MgB2O4 [C2/c]; DFT-HSE06; calculated smallest valence-to-conduction band separation at the same k-point 9.00 eV
hexagonal yttrium oxysulfide; DFT-r2SCAN; calculated smallest valence-to-conduction band separation at the same k-point 3.76 eV